{"compound": "a-InGaZnO₄ at a low density of 5.53 g/cm³", "system": "Zn atom (bonded to 4 O; 2.53 Å from the defect) at an O vacancy (charge +2; the missing O was bonded to 1 In, 2 Ga and 1 Zn; nearest metals In at 2.4 Å, Ga at 2.5 Å, Zn at 2.5 Å, Ga at 2.7 Å and Ga at 3.3 Å)", "method": "HSE06 on r2SCAN geometries", "remark": "such values missed their lab check; a learned potential made the glass", "⁶⁷Zn NQCC (C_Q) [MHz]": -35.9}
{"compound": "In-Zn-O in the amorphous phase (In:Zn at. ratio 1:5)", "system": "Zn atom (bonded to 4 O at 1.95 to 2.06 Å), defect-free, melt-quenched sample 2", "method": "HSE06 on r2SCAN geometries", "remark": "such values missed their lab check; a learned potential made the glass", "⁶⁷Zn NQCC (C_Q) [MHz]": 9.3}